Calculated properties

compound  symmetry  theory  refractive index at long wavelengths  electronic permittivity  refractive index at 589 nm  birefringence at long wavelengths  birefringence at 589 nm  Abbe number
NaAlOSe  Pmc2<sub>1</sub>  r²SCAN shifted to the HSE06 gap  1.87  3.50  1.92  0.184  0.212  24